Computed values

1. β-ZrF₄(1̄11) surface, reaction ZrBr4* → Zr vacancy + ZrBr4(g) at a top Zr atom (originally bonded to 6 F), 1.80 nm^2 surface supercell: HSE06-D3(BJ)//r2SCAN+rVV10 (remark: not checked against measurements; a state may be metastable) energy cost of releasing the etch product from the surface into the gas phase 1.23 eV
2. amorphous In2O3, O atom (of those within 4 Å) whose 1s level changes most at an O vacancy holding one H (charge +1): LAK ΔSCF on r2SCAN geometries (remark: not checked against measurements; a learned potential made the glass; some sites include a lasting rearrangement of the glass) 1σ of the O 1s CLS (N = 21 sites) 0.31 eV
3. lanthanum-doped ZrO₂ in the polar Pca2_1 phase, La on 6.25% of cation sites with compensating V_O on 1.56% of O sites, coherent with the (001) plane of the polar phase at -2% biaxial strain, in its own most stable orientation, one SQS supercell (Zr₃₀La₂O₆₃): LDA (remark: not checked against measurements) relative energy (polar Pca2_1 film = 0) -23.5 meV per formula unit
4. step HF* → F* + H* on the Si-terminated Mo₃Si(110) surface with a F precoverage of 17.7 nm⁻², cell cross-section 1.35 nm^2: r2SCAN+rVV10//rev-vdW-DF2 (remark: the same calculation in rev-vdW-DF2 missed its lab check on clean surfaces' barriers; the barrier may be too high, as the path starts above the reactants' lowest state; the surface itself rearranges; the layer rearranges into a higher form than its reference, and a lower one may exist) TS energy vs. gas-phase reactant 1.73 eV, transition-state destabilisation relative to the clean surface, both energies referenced to the gas (positive = less stable) 1.64 eV